{"compound": "Cs₂AgSbBr₆ (cesium silver antimony bromide)", "space_group": "P3̄m1", "system": "start: r²SCAN", "method": "GW (G0W0@r2SCAN)", "computed Eg [eV]": 3.94, "lab value": "Cs2AgSbBr6 (double perovskite, Fm-3m): band gap = 1.64 eV (indirect)"}